Compound; Symmetry; System; Method; Result
Mo₃VSn₃SbO₁₆; Cmm2; -; r2SCAN meta-GGA; "mass per unit volume 6.44 g/cc; decomposition energy (negative if stable) 58 meV per atom; E_coh 5.27 eV/atom; total density of states (TDOS) at EF 0.05 per eV per atom"
Al₂NiMn; P3̄m1; neutral v_Mn center, Mn-rich; r2SCAN meta-GGA; defect formation energy 0.75 eV
Mg2PdTe2; I-42d; -; HSE06 hybrid DFT; "computed Eg^dir 0.65 eV; computed Eg^SOC 0.51 eV"
Zn₂NH₃Se₂; Pmn2₁; As_Se center; the study of a defect in HSE06 (with r2SCAN+rVV10's lattice and size correction); "donor level below the CBM (HSE06) 2.25 eV; defect acceptor charge transition level (CTL) relative to EV from the HSE06 hybrid functional 0.84 eV; ionisation energy of the defect's deepest level with respect to the nearer band edge (HSE06) 0.84 eV"
Pt₄Zn₅Mg₃O₁₆; P2; (100) facet; r2SCAN meta-GGA; γ_surf 2.04 J/m2
U₂CaSrO₈; P2/m; -; r2SCAN meta-GGA; atomic volume 13.2 Å³ per atom
Ti₄K₅O₆F₉; P3̄m1; -; HSE06 hybrid DFT; computed Eg 4.44 eV
Be₂Zn₂HgS₅; P2₁; P_S center; r2SCAN+rVV10, against HSE06's band edges; "donor ionization energy 2.45 eV; acceptor ionization energy 0.91 eV; depth of the defect's deepest level from the nearer band edge 0.91 eV; acceptor PL peak energy 2.08 eV; classical energy barrier to non-radiative capture at the defect 2.62 eV"
Hf4GaGe; I422; (110) surface; r2SCAN meta-GGA; γ_surf 2.43 J/m2
Ac₃GeN; Pm3̄m; -; r2SCAN meta-GGA; atomic volume 29.0 Å³ per atom
Pt4AsTe3; R-3m; -; r2SCAN meta-GGA; "mass per unit volume 11.19 g/cc; decomposition energy (negative if stable) 55 meV per atom; E_coh 4.39 eV/atom; total density of states (TDOS) at EF 0.50 per eV per atom"
PdO2; Pnnm; -; HSE06 hybrid DFT; computed Eg 2.27 eV
Al₁₂Si; Im3̄; -; r2SCAN meta-GGA; computed Eg 0.00 eV
Ti2Fe3Al; P63/mmc; -; r2SCAN meta-GGA; "largest site-resolved magnetic moment 2.18 μ_B; magnetization 0.51 T; unsigned degree of spin polarisation at EF 24 %"
Sc3In2N2; P-3m1; -; r2SCAN meta-GGA; atomic volume 16.2 Å³ per atom
MoO₃; P2₁2₁2₁; -; r2SCAN meta-GGA; bulk modulus B0 31 GPa